DFT results

[r2SCAN+U] CoRaPoO₆ (C2, No. 5): electron effective mass = 11.00 mₑ
[r2SCAN+U] V₁₀BaO₁₅ (Cmce, No. 64): electron effective mass = 22.00 mₑ